{"formula": "Ca2In3Si2", "sg": "C2/m", "xc": "r²SCAN", "absorption cross section per particle volume (C_abs/V) for a small sphere immersed in water, 400 to 700 nm [μm²/μm³]": 14, "absorption cross section per particle volume (C_abs/V) for a small sphere immersed in water, 700 to 1350 nm [μm²/μm³]": 4.6}
{"formula": "Ni2RhZn6", "sg": "P-3m1", "xc": "r²SCAN", "reflectivity for light of wavelength 450 nm [%]": 47, "reflectivity for light of wavelength 550 nm [%]": 58, "reflectivity for light of wavelength 633 nm [%]": 57, "reflectivity for light of wavelength 650 nm [%]": 57}